{"formula": "VMgN2", "sg": "R-3m", "case": "(10-10) surface plane, 6.7 Å thin film", "xc": "mBEEF", "ionisation energy [eV]": 4.58}